We ran rev-vdW-DF2 on the reaction MoCl5* → MoCl4* + Cl* on Mo(110) precovered with 14.3 Zn per nm² (1.12 nm² cell) and found that its length of the breaking Mo-Cl bond in the transition state is 3.31 Å, its TS imaginary mode frequency with a frozen slab (absolute value) is 65 cm-1, its net adsorbate charge at the transition state from Bader analysis is -1.39 e and its zero-point energy correction to the forward activation energy is -0.01 eV.
We ran transition-state theory with Eckart tunneling on r2SCAN-D4//ωB97X-D3(BJ) on the gas-phase abstraction Ru(C2H5)Cp(CO)2 + NH2 → Ru(CH3CH)Cp(CO)2 + NH3 (remark: not checked against measurements) and found that its base-10 logarithm of the limiting high-pressure rate constant k_∞ in cm³ molecule⁻¹ s⁻¹ at 100 °C is -11.8, its base-10 logarithm of the limiting high-pressure rate constant k_∞ in cm³ molecule⁻¹ s⁻¹ at 200 °C is -12.1, its base-10 logarithm of the limiting high-pressure rate constant k_∞ in cm³ molecule⁻¹ s⁻¹ at 300 °C is -12.3 and its base-10 logarithm of the limiting high-pressure rate constant k_∞ in cm³ molecule⁻¹ s⁻¹ at 400 °C is -12.4.
We ran r2SCAN+rVV10 with HSE06 band edges on the point defect Cr_i in ordered GeSe0.75S0.25 (P-1, #2) (alloy with ordered site occupancies) (remark: a lower state may be missing; less sure for a partly filled d or f shell) and found that its (2+/1+) level relative to the valence band maximum is 0.51 eV, its (2+/1+) level's depth below the conduction band minimum is 0.95 eV, its (1+/0) level relative to the valence band maximum is 1.08 eV and its donor ionization energy (1+/0) is 0.38 eV.
When gaseous GeEt2 (name: diethylgermanium) is calculated with ωB97M-V//ωB97X-D3(BJ), the E(cation, optimized) − E(cation, neutral geometry) is -0.43 eV and the anion relaxation energy (E_relaxed − E_neutral geometry) is -0.08 eV.
When an isolated B⁰–Fe⁰ atom pair (lowest-energy state found, separate α and β spatial orbitals) is calculated with scalar-relativistic r2SCAN, the total spin squared ⟨S²⟩ at an interatomic distance of 0.8 Å is 0.75, the total spin squared ⟨S²⟩ at an interatomic distance of 0.9 Å is 0.81, the total spin squared ⟨S²⟩ at an interatomic distance of 1 Å is 0.76, the total spin squared ⟨S²⟩ at an interatomic distance of 1.1 Å is 0.77, the total spin squared ⟨S²⟩ at an interatomic distance of 1.2 Å is 0.78 and the total spin squared ⟨S²⟩ at an interatomic distance of 1.3 Å is 0.82.
When one H2O molecule in amorphous phase of HfO2 (guest in the most stable position of one cell, its centre 0.93 Å from the nearest atom of the empty glass, nearest guest–host pair H–O at 1.51 Å) is calculated with rev-vdW-DF2 on r2SCAN+rVV10 geometries (remark: not checked against measurements; a learned potential made the glass; bonds of the glass change; for the intact gas, which may also react with the glass), the dissolution energy (referenced to the free gas, negative if favorable) is 0.00 eV.
We ran r²SCAN on InGaZnO4 (R3m) with Si on 6.25% of the Zn sites (7.7×10²⁰ cm⁻³) (crystal with Ga and Zn in separate layers, periodic array of neutral dopants, at the undoped r2SCAN lattice, site symmetry m) (remark: not checked against measurements) and found that its average Si nearest-neighbor distance is 1.664 Å, its shortest Si nearest-neighbor distance is 1.663 Å, its largest distance from Si to a nearest neighbor is 1.667 Å, its shift of Si away from its nominal lattice site is 0.13 Å, its mean nearest-neighbour distance at the substitution site in the pristine host is 1.987 Å and its mean Δa/a_0 (free cell) is 0.133 %.
When C on N's site next to interstitial H in h-BN (P63/mmc) (at the measured lattice, charge 0, C3v symmetry) is calculated with GGA-PBEsol, the length of the defect's C-H bond is 1.122 Å.
We ran r²SCAN on interstitial Ti in MoN (Pnma) and found that its Bader charge on Ti is 1.33 e, its Ti site moment, m(Ti) is 0.0 Bohr magnetons, its defect relaxation volume is 18.7 Å3, its d_min(Ti-N) is 1.89 Å and its d_min(Ti-Mo) is 2.30 Å.
When SiH3CH3 on the Si-terminated (111) surface of C54-phase TiSi2 is calculated with rev-vdW-DF2, the closest Si(ads)–Ti(surf) contact is 3.13 Å, the closest H(ads)–Ti(surf) contact is 1.91 Å, the adsorbate C–H bond length is 1.10 Å, the adsorbate C–Si bond length is 1.87 Å and the longest intra-adsorbate Si-H bond length is 1.56 Å.
When vacancy-compensated Sc-doped Hf0.5Zr0.5O2 (monoclinic, P21/c) with 12.5% Sc on cation sites and 3.12% vacancies on O sites (ε_xx = ε_yy = -2% referred to the polar phase's (001) plane, this phase's own lowest-energy orientation, one SQS realization, Hf14Zr14Sc4O62) is calculated with r2SCAN+rVV10 (remark: not checked against measurements), the average clamped static dielectric constant is 16.9, the clamped out-of-plane static dielectric constant with the long axis normal to the film and the 2-fold axis in-plane is 15.3, the average high-frequency dielectric constant ε_∞ is 4.67, the minimum principal static dielectric constant (clamped, constant strain) is 14.9, the intermediate principal low-frequency dielectric constant at constant strain, ionic plus electronic is 17.8 and the largest principal static dielectric constant at fixed strain is 18.2.
When the Mo-N pair (Mo on Cu's site and interstitial N) in Cu (Fm-3m) (108-site supercell) is calculated with PBEsol on rescaled r2SCAN geometries (remark: not checked against measurements), the binding energy of the lowest-energy configuration found (positive = attractive) is 1.342 eV.
We ran r2SCAN + Landauer transport on H guest atoms at the symmetric (10-12)[1-210] tilt boundary of hcp Ru (interstitial site, solute coverage 1.46 atoms/nm²) (remark: this method missed its lab check on pure metals' clean boundaries; may not be converged) and found that its solute-induced increase in specific grain boundary resistance is -0.003 fΩ m², its areal resistance is 0.541 fΩ m², its average probability of electron reflection is 48.5 % and its Landauer conductance divided by cross-sectional area is 0.8971 ×10¹⁵ S/m².
We ran HSE on the point defect Sb_Pb in ordered PbZr0.5Ti0.5O3 (R3m, #160) (site 3a, first shell 9 × O at 2.77 Å on average, μ_i = μ_i(elemental)) (remark: not checked against measurements) and found that its midgap formation energy is 0.10 eV, its favoured charge state with the Fermi energy at the middle of the band gap is 1 e, its E_f(q = +3, E_F = E_VBM) is -3.20 eV, its E_f(q = +1, E_F = E_VBM) is -1.86 eV and its E_f(q = 0, E_F = E_VBM) is 1.44 eV.
When an isolated Co⁰–Lu⁰ atom pair (lowest-energy state found, zero impact parameter, as a function of c.m. collision energy) is calculated with scalar-relativistic LDA (remark: not checked against measurements), the distance of closest approach at 1000 eV is 0.633 Å and the distance of closest approach at 3000 eV is 0.4601 Å.
When the point defect Cd_Ga in ordered Ga0.125Al0.875N (Cm, #8) (alloy with ordered site occupancies) is calculated with r²SCAN, the nearest-neighbor Cd-N distance (charge state 0) is 2.13 Å, the off-center displacement of Cd (charge state 0) is 0.05 Å, the nearest-neighbor Cd-N distance (charge state -1) is 2.18 Å and the off-center displacement of Cd (charge state -1) is 0.03 Å.
When a random distribution of aluminum vacancies in IrAl (Pm-3m, #221) (Al-site fraction 12%, overall site fraction 6.1/100) is calculated with GGA-PBEsol, the shortest Al–Al distance is 2.79 Å, the minimum Al–Ir nearest-neighbor distance is 2.46 Å and the shortest Ir–Ir distance is 2.48 Å.
We ran LAK on r2SCAN geometries on a Ga atom (bonded to 4 O; 3.50 Å from the defect) at an O vacancy holding two H (charge 0; as two H on metals; the missing O was bonded to 1 Ga and 3 Zn; nearest metals Ga at 1.8 Å, Zn at 2.0 Å, Zn at 2.2 Å, Zn at 2.2 Å and Ga at 3.0 Å) in non-crystalline In–Ga–Zn oxide with [In]:[Ga]:[Zn] = 1:3:2 (remark: such values missed their lab check; a learned potential made the glass) and found that its quadrupole interaction constant C_Q of the ⁷¹Ga nucleus is -14.0 MHz.
When [In(C2H3N3)(OH)(H2O)4]²⁺ in aqueous solution (octahedral, singlet, ligand bound by 1 ring N, protonated at ring N; ligand, in any protonation state: 1,2,3-triazole) is calculated with B3LYP-D4/C-PCM with 12 explicit outer waters, the avg. d(In–N_ring) is 2.252 Å, the mean indium–oxygen distance for coordinated OH⁻ is 2.097 Å, the mean indium–oxygen distance for inner-sphere water ligands is 2.225 Å, the number of H-bonds donated to outer-shell waters is 10 and the no. of H-bonds accepted from outer H₂O is 4.
We ran LAK on La on Mo's site in a stack of amorphous Al2O3 between Mo(110) electrodes with 6.2 more O per nm² (in the electrode's outer plane at interface 1, at a site bonded to 6 Mo + 3 O, 8.9×10¹³ per cm²) (remark: one site in one model; not checked against measurements) and found that its formation energy at the electrode's Fermi level (against double hcp La and bcc Mo) is -0.97 eV.
We ran optB88-vdW//rev-vdW-DF2 on SiBr2 on Si-terminated tetragonal MoSi2(112) (remark: the same calculation in rev-vdW-DF2 missed its lab check on binding energies) and found that its Gibbs free energy change on adsorption (harmonic) at 200 °C and 10 Pa is -0.84 eV, its Gibbs free energy change on adsorption (harmonic) at 300 °C and 10 Pa is -0.57 eV and its Gibbs free energy change on adsorption (harmonic) at 400 °C and 10 Pa is -0.31 eV.
We ran r2SCAN with HSE06 band edges + a polaron self-interaction correction on the point defect H_O in ferroelectric lithium tantalate (remark: such peaks were too low in GaN; this method missed its lab check on levels) and found that its free-to-bound emission peak (radiative hole capture, initial q = 0) is 3.88 eV.
When (111) cleavage with Ru replacing Pt atoms at the fracture plane in platinum (Fm-3m, #225) (3.72 Ru atoms/nm² (1 per 4 primitive surface cells), charge-neutral supercell, cleaved between atomic layers 2.27 Å apart) is calculated with r²SCAN (remark: not checked against measurements; a lower, probably false magnetic state was set aside), the change in work of separation per Ru solute atom vs. the undoped crystal, without surface relaxation is 0.62 eV, the critical cleavage stress σ_c for rigid separation is 30.1 GPa and the relative change in cohesive strength (peak traction) vs. the pure crystal is 10.2 %.
We ran HSE06 on r2SCAN geometries on a Zn atom (bonded to 4 O; 2.57 Å from the defect) at an O vacancy holding two H (charge +2; as one H on metal and a hydroxyl; the missing O was bonded to 3 In; nearest metals In at 1.8 Å, In at 2.5 Å, In at 2.7 Å, Zn at 3.3 Å and In at 3.5 Å) in amorphous In-Ga-Zn oxide (In:Ga:Zn = 3:1:1) (remark: such values missed their lab check; a learned potential made the glass) and found that its ⁶⁷Zn quadrupole coupling constant (C_Q) is 21.0 MHz.
When interstitial C near the interface of SiO2 on the polar faces of 4H-SiC (0.9 Å into amorphous SiO2 from interface 2 (C face, (000-1), of 4H-SiC), bonded to 2 O + 1 Si at charge +1 and to 2 O + 2 Si at charge -2) is calculated with HISS (remark: one site in one model; includes a wider rearrangement of the stack; the defect moves or rebonds away from this site; its depth differs with its charge; the same calculation in HSE06 missed its lab check), the effective U for charge state 0 is 3.84 eV.
When the gas-phase dissociative ionization e⁻ + Hf(iPr)(OMe)3 → Hf(iPr)(OMe)2⁺ (rearranged) + OCH3 + 2 e⁻ is calculated with r2SCAN-D4//ωB97X-D3(BJ) (remark: not checked against measurements), the thermodynamic threshold energy at 0 K is 10.63 eV.
We ran GGA-PBEsol on C-segregated Ru(0001)/3C-SiC(111) coincidence interface, Si-terminated (one solute per 0.76 nm² of interface, lattice-matched at 4:3 surface cells with a 30° twist, mismatch strain of 1.4% and 1.4% taken up by SiC) (remark: the same calculation in r2SCAN missed its lab check; an idealized interface, with no sites tried inside the SiC; includes a transfer of charge that parted faces wouldn't have) and found that its change in ideal work of separation per segregant atom, Rice-Wang thermodynamic model, segregant on the SiC fracture surface (negative if embrittling) is -0.62 eV.
We ran rev-vdW-DF2 on CHNH2* ⟶ CHNH* + H* at the Si-terminated (011) facet of IrSi (lattice constants b < a < c) (remark: not checked against measurements) and found that its energy of reaction with all species adsorbed separately is -0.36 eV.
We ran scalar-relativistic CCSD(T) on an isolated Mn⁰–Zn⁰ atom pair (most stable electronic state found, E = 0 for the dissociated atoms) (remark: not checked against measurements) and found that its V(r = 1.3 Å) is 26.54 eV, its V(r = 1.4 Å) is 18.06 eV, its V(r = 1.5 Å) is 12.57 eV, its V(r = 1.6 Å) is 8.866 eV, its V(r = 2 Å) is 2.519 eV and its V(r = 2.2 Å) is 1.300 eV.
We ran PW6B95-D3(BJ)//ωB97X-D3(BJ) on the reaction of SiH(CH3)3 with HCl to form SiHCl(CH3)2 and CH4 in the gas phase and found that its 298 K reaction enthalpy is -111.6 kJ/mol.
We ran PBE0-D3(BJ) on the gas-phase reaction SiHMe(OEt)2 + H2O → SiMe(OH)(OEt)2 + H2 (remark: not checked against measurements; the barrier from the reactants' complex may be much higher) and found that its single-step enthalpy barrier at 298 K from separated reactants is 119.6 kJ/mol and its single-step activation entropy from isolated reactants at T = 298 K, p = 1 bar is -165 J/(mol K).
We ran r²SCAN on an O atom (bonded to 2 In, 1 Ga and 1 Zn; 1.67 Å from the defect) at interstitial H (charge -1; as a hydroxyl; nearest metals Zn at 2.4 Å, Ga at 2.5 Å, In at 2.6 Å, In at 2.7 Å and Zn at 3.0 Å) in amorphous InGaZnO4 (cooled at 3 K/ps) (remark: such values missed their lab check; a learned potential made the glass; it may ionize in a larger cell; metals trap two of the electrons, and in HSE06 such forms are almost never as stable as charge +1; includes a lasting rearrangement of the glass) and found that its ¹⁷O QCC (C_Q) is 2.27 MHz and its quadrupolar asymmetry is 0.10.